HSE06 predicts that AuAsSe4 in C2/c has a volume of 28.7 Å³/atom.